La2O11Ti4 [R3c]; DFT-r2SCAN; atomic volume: 11.3 Å³/atom
SiB2C4SOClF27 [P1], gap: G0W0; the Bethe-Salpeter equation (on r2SCAN's bands); lowest singlet exciton binding energy from the Bethe–Salpeter equation: 4.084 eV; energy offset ΔE of the lowest optically bright exciton from the lowest singlet state: 0.000 meV; energy difference ΔE between the first non-dark singlet state and the lowest singlet state: 0.000 meV; total oscillator strength of the lowest bright exciton: 0.12 per nm³; f_osc (first bright exciton, optimal polarization): 0.4 per nm³; E(S_1) − E(T_1): 1570.0 meV